DFT results

At the HSE06 + transition-state theory with a kT/h prefactor level, a Ge dangling bond (backed by two Ge and one O) near the interface of Al2O3 on Ge(001) (0.9 Å into the Ge from interface 1, the upper (001) face of Ge against Al2O3, total charge 0, reaction: Ge• + HCl → Ge-Cl + H) (remark: one path at one site in one model; the released atom ends up bonded, not free; not checked against measurements) shows a log10 of the ZPE-corrected forward rate constant in s⁻¹ at 125 °C of 10.9, a log10 of the ZPE-corrected forward rate constant in s⁻¹ at 400 °C of 12.0, a zero-point-corrected log10 of the reverse reaction rate in s⁻¹ at 125 °C of -1.7 and a zero-point-corrected log10 of the reverse reaction rate in s⁻¹ at 400 °C of 4.5.

According to HISS + transition-state theory with a kT/h prefactor, DB_Si (Ge2Si back-bond configuration) near the Si₀.₇₅Ge₀.₂₅(001)/SiO₂/HfO₂ interface (Si₀.₇₅Ge₀.₂₅ at the in-plane lattice constant of Si) (0.6 Å into the Si0.75Ge0.25 from interface 4, the lower (001) face of Si0.75Ge0.25 against SiO2, total charge +1, reaction: Si-H → H in one of that atom's back bonds) (remark: one path at one site in one model; a carrier stays in the bands, so the reacting atoms have another charge; the same calculation in HSE06 missed its lab check) has a log10 of the ZPE-corrected forward rate constant in s⁻¹ at 125 °C of -8.3, a log10 of the ZPE-corrected forward rate constant in s⁻¹ at 400 °C of 0.6, a zero-point-corrected log10 of the reverse reaction rate in s⁻¹ at 125 °C of 9.5 and a zero-point-corrected log10 of the reverse reaction rate in s⁻¹ at 400 °C of 11.1.